First-principles data

HSE06 gives the N_S defect in BaTb2S4 in No. 62 (4c position, (x, y, z) = (0.08, 0.25, 0.58)) (remark: 4f levels left out) a (+2/+1) level relative to the valence band maximum of 0.71 eV, a (+2/+1) level's depth below the conduction band minimum of 1.87 eV, a (+1/-1) level relative to the valence band maximum of 0.74 eV and a (+1/-1) level's depth below the conduction band minimum of 1.84 eV. r²SCAN with HSE06 band edges gives the H_i defect in zinc-blende ZnS in No. 216 a (+1/-1) level relative to the valence band maximum of 2.17 eV and a (+1/-1) level's depth below the conduction band minimum of 1.20 eV. r²SCAN with HSE06 band edges gives the V_O defect in Ba2HfO4 in No. 139 (Wyck. 4e, frac. coords [0, 0, 0.16]) (remark: further charges may be stable) a (+2/+1) level relative to the valence band maximum of 2.81 eV, a (+2/+1) level's depth below the conduction band minimum of 2.05 eV, a (+1/0) level relative to the valence band maximum of 4.14 eV and a (+1/0) level's depth below the conduction band minimum of 0.72 eV. DD-RSH-CAM predicts that interstitial O in GeO in Pca21 (remark: further charges may be stable) has a (0/-2) level relative to the valence band maximum of 1.95 eV and a (0/-2) level's depth below the conduction band minimum of 1.29 eV.